| crystal | space group | method | bulk modulus B [GPa] |
|---|---|---|---|
| W2Mo8AlNi | P-1 | GGA-PBEsol | 257 |
| MoBrCl3 | C2/m | r²SCAN+rVV10 | 21 |
| Ag4CuZn5 | P4/mmm | GGA-PBEsol | 118 |
| Sc2Rh4ZnAgB | I4mm | MACE-MPA-0 (machine-learned potential) | 147 |
| W3Ta2MoAl2 | Pm | PET-OMAD-S (machine-learned potential) | 216 |
| TiNb2Cu | P4mm | GGA-PBEsol | 156 |
| Cd2Pb2PAs3 | C2 | BEEF-vdW | 40 |
| Ru2Ir2CuAl3 | R-3m | GGA-PBEsol | 239 |
| Ti2CrCo | Fm-3m | MACE-MPA-0 (machine-learned potential) | 168 |
| In4P3As | P3m1 | PET-MAD-S 1.6 (machine-learned potential) | 63 |
| LuFeNO | P4/mmm | PET-OMat-S (machine-learned potential) | 157 |
| W6Si3C2N | P2 | r²SCAN | 266 |
| HfCuGeSi | P4/nmm | SevenNet-0 (machine-learned potential) | 119 |
| La5As2P2Sb | C2/m | MACE-MPA-0 (machine-learned potential) | 60 |
| HgZnSe2 | Pna21 | MACE-MPA-0 (machine-learned potential) | 48 |
| Au8In | C2/m | GGA-PBEsol | 159 |